[DFT (r2SCAN)] LuMnN (P4/nmm, No. 129), neutral N-site vacancy (V_{N}), at the N-rich extreme: formation energy = 4.18 eV